clean (-111) facet of m-ZrO2, reaction Zr(CF3COO)2* + CF3COOH(g) → Zr(CF3COO)3* + H* (on O) at a top Zr atom (originally bonded to 6 O), 1.33 nm² slab cell by rev-vdW-DF2//r2SCAN+rVV10 (remark: not checked against measurements; a state may be metastable) => ΔE of ligand uptake -1.69 eV
α-AlF3(11-20), reaction Al(NMe2)* + F* + Ga(NMe2)3(g) → Al(NMe2)2* + GaF(NMe2)2(g) at a top Al atom (originally bonded to 5 F), 1.39 nm² cell by HSE06-D3(BJ)//r2SCAN+rVV10 (remark: not checked against measurements; a state may be metastable) => ΔE of ligand uptake 0.30 eV
fluorinated α-Al2O3(0001), with 10.2 F per nm², reaction Al* + F* + iPrOH(g) → Al(OiPr)* + HF(g) at a top Al atom (originally bonded to 3 F and 3 O), in a rebuilt form of the surface, 1.37 nm² cell by HSE06-D3(BJ)//r2SCAN+rVV10 (remark: not checked against measurements; the surface has many rebuilt forms, and lower ones may exist) => ΔE of ligand uptake -0.79 eV
LaCl3(10-10), reaction La(dmae)* + Cl* + Hdmae(g) → La(dmae)2* + HCl(g) (dmae = 2-dimethylaminoethoxide) at a top La atom (originally bonded to 8 Cl), 1.96 nm² slab cell by ωB97M-V//r2SCAN+rVV10 (remark: not checked against measurements) => ΔE of ligand uptake -0.09 eV